When Sr2YS3 in P-3m1, no. 164 is calculated with r²SCAN+D3(BJ), the energy of formation is -2.49 eV/atom.

We ran r²SCAN+SOC on the In_Sn defect (site 2 of 2) in Sn3Si5 in I-42m, no. 121 (site fraction 1/15) (remark: doubtful) and found that its substitution energy is 0.32 eV.

We ran GGA-PBEsol on PdNi6 in R-3m, no. 166 and found that its net moment is 0.59 μB/atom.

When the (11-20) surface of FeCN2 in P63/mmc (6.1 Å film) is calculated with r²SCAN (remark: not the ground state; doubtful), the ionization energy is 4.28 eV.

When the N_C defect in YMn2Al2C in P4/mmm, no. 123 (site fraction 1/4) is calculated with HSE (remark: doubtful), the substitution energy is -2.71 eV.

We ran PET-OMat-S (machine-learned potential) on Mg3ZnIn4As4Se4 in R3m, no. 160 and found that its elastic constant C44 is 18.14 GPa, its highest zone-centre vibration of the computed cell is 279.6 cm⁻¹, its energy of mixing from ZnInAsSe and MgInAsSe in the R3m structure is 1.547 meV/atom, its Poisson's ratio (Hill average) is 0.301, its longitudinal speed of sound in a polycrystal is 4.093 km/s and its transverse speed of sound in a polycrystal is 2.184 km/s.

We ran GAM on Ge2Si7C in Imm2, no. 44 and found that its bulk modulus is 95 GPa.

We ran GGA-PBEsol on the Bi_Ni defect in B2 NiMn in Pm-3m, no. 221 (12.5% Bi doping) (remark: doubtful) and found that its density of states within about 0.4 eV of the Fermi level is 0.961 states/eV per atom, its spin polarisation near the Fermi level is -6.55 %, its net spin moment of the cell is 23.12 μB and its largest spin moment on one atom is 3.249 μB.

We ran GFN1-xTB (tight binding) on Ag12CuAu in Cmmm, no. 65 and found that its energy of mixing from Ag6Cu and Ag6Au in the I4/mmm structure is 4.387 meV/atom.

We ran LDA on Fe3NiN in Pm-3m, no. 221 and found that its calculated band gap is 0.00 eV.

When Rb2P2MnS6 in P2_1/c, no. 14 is calculated with HSE, the energy of formation is -0.92 eV/atom.

We ran GGA-PBEsol on the La_Sr defect (15-fold site) in Sr3PtSn3 in P-1, no. 2 (site fraction 1/12) and found that its substitution energy is -0.44 eV.